Simulation summary

PBE predicts that the hafnium zirconium titanium nitride HfZrTiN3 (Imm2, no. 44) ((001)-plane biaxial strain: -3%) has a largest Zr–ligand distance in the first coordination shell of 2.317 Å and an out-of-plane strain ε_⊥ for the (001) orientation of 2.320 %.